Simulation summary

Crystal  Symmetry  Functional  Result  observed
Sc6SeO12  R-3, rhombohedral  r²SCAN  calculated least direct gap slope with log volume -4.06 eV; hydrostatic bulk modulus 184 GPa  -
orthorhombic CuFe2S3  -  r²SCAN  calculated least direct gap slope with log volume 0.59 eV; log moment slope with log volume 0.39; hydrostatic bulk modulus 70.0 GPa  bulk modulus = 55.3 GPa (cubanite, single crystal, isothermal, pressure derivative assumed 4, static compression)
SrZnTeO5  C2/c, monoclinic  r²SCAN  calculated least direct gap slope with log volume -6.65 eV; hydrostatic bulk modulus 79.7 GPa  -
Cu2CdSnTe4  I-42m, tetragonal  r2SCAN+rVV10  calculated least direct gap slope with log volume -2.75 eV; hydrostatic bulk modulus 51.7 GPa  -